Q: What does r2SCAN give for cubic NbCo (space group Pm-3m) (on the lattice of CoV)?
A: The net magnetization is 0.89 μB/atom.

Q: What does PBEsol give for TaRuCoAl (space group Pmmm)?
A: The net magnetization is 0.17 μB/atom.

Task: estimate the PBEsol result for tetragonal CuPd9Fe2 (space group P4/mmm).
Answer: net magnetization 0.74 μB/atom

Q: What does PBEsol give for hexagonal Co6BSiGe (space group P-6) (spins ferromagnetic) (remark: doubtful)?
A: The net magnetization is 0.52 μB/atom.